With r²SCAN, we obtain for fcc Cu bicrystal with an asymmetric 52.2° Σ75 boundary (3 -4 0)∥(2 -11 10) and interstitial O at the boundary (rank 69 among 96 sites, lowest MLIP energy first, solute density 1.04 nm⁻²) (remark: not checked against measurements; it moved off that site as it relaxed) an energy change on moving the solute from its most stable site in bulk Cu to this site (negative if bound) of -0.56 eV.